Computed values

With PBE, we obtain for orthorhombic ordered Cd₀.₇₅Zn₀.₂₅Se₀.₅S₀.₅ [Pmm2, orthorhombic] a mean bond length at the S site for 4-fold coordination of 2.535 Å.

With LDA, we obtain for monoclinic ordered Cd₀.₇₅Zn₀.₂₅Te₀.₂₅S₀.₂₅Se₀.₅ [Cm, monoclinic] a mean bond length at the S site for 4-fold coordination of 2.483 Å and a mean bond length at the Te site for 4-fold coordination of 2.690 Å.

With PBEsol, we obtain for monoclinic ordered ZnS₀.₅Se₀.₅ [Cm, monoclinic] a mean bond length at the S site for 4-fold coordination of 2.331 Å.

With PBE, we obtain for YCd4SbS3O [Pmmm] a mean bond length at the S site for 4-fold coordination of 2.649 Å.

With PBEsol, we obtain for orthorhombic Na₄CrSO₈ [Amm2, orthorhombic] a mean bond length at the S site for 4-fold coordination of 1.490 Å.

With PBEsol, we obtain for monoclinic Cd₆Te₂S₃Se [Cm, monoclinic] a mean bond length at the S site for 4-fold coordination of 2.554 Å and a mean bond length at the Te site for 4-fold coordination of 2.782 Å.